[DFT-PBE] SnGeSi₈ (space group R3m, rhombohedral): length of lattice vector a = 3.964 Å, cell length c = 48.70 Å
[DFT (LDA)] PbAu₂P₂ (space group Cmcm, orthorhombic): DOS within ~0.4 eV of EF = 0.303 states/eV per atom
[DFT (LDA)] AlInAsSb (space group R3m, rhombohedral), (112̄0) slab, film thickness 8.8 Å: ionization potential = 5.13 eV
[SevenNet-l3i5 (machine-learned potential)] CuH2AsO4 (space group Pna21), neutral H vacancy (site 2 of 2), 32-atom cell, from the pure elements: E_f = 0.50 eV
[DFT-HSE06] ZnGeN₂ (space group R3m, rhombohedral), (112̄0) slab, film thickness 4.8 Å: calculated energy band gap = 1.51 eV; vs experiment: bulk ZnGeN2 (Pna21): band gap 3.2 eV
[DFT-PBE] TiHfO₄ (space group C2/m, monoclinic), (001) slab, film thickness 19.5 Å: ionization potential = 8.40 eV
[MACE-MPA-0+D3(BJ) (machine-learned potential)] 4H-SiC, neutral antisite C on the Si sublattice (site 2 of 2), -0.75% biaxial (0001) strain, 32-atom supercell, C-rich conditions: E_f = 3.45 eV
[SevenNet-0 (machine-learned potential)] TaGaCa₂O₆ (space group I4/m, tetragonal): highest Γ-point phonon frequency of the simulation cell = 816.0 cm⁻¹
[DFT-PBEsol] Heusler ScCu2In (space group Fm-3m), (110) surface, 9.1 Å film (remark: doubtful: it includes the strain energy of another functional's geometry): γ_surf = 1.51 J m-2
[DFT-PBEsol] rhombohedral GeTe, (112̄0) slab, film thickness 12.7 Å: calculated Eg^dir = 0.741 eV
[DFT (LDA)] SnPtS2Se2 (space group P3m1), N substituting for S (next to 3 Pt), 1 in 8 (remark: doubtful: it includes the strain energy of another functional's geometry): substitution energy = 3.15 eV
[DFT-PBEsol] AlGaNAs (space group R3m, rhombohedral): length of lattice vector a = 3.496 Å, cell length c = 18.16 Å